formula  method  result
film of monoclinic HfZrO4(001) [ferroelectric hafnia (100)] on tetragonal CaMoO4(001)  r²SCAN+rVV10 with HSE06 band edges  valence band step from CaMoO4 to HfZrO4 0.57 eV; conduction band step from CaMoO4 to HfZrO4 1.47 eV
film of wurtz-stannite Cu2MgSiS4(010) on tetragonal InGaSb2(100) [zincblende (110)]  r²SCAN+rVV10 with HSE06 band edges  valence band step from InGaSb2 to Cu2MgSiS4 -1.43 eV; conduction band step from InGaSb2 to Cu2MgSiS4 1.56 eV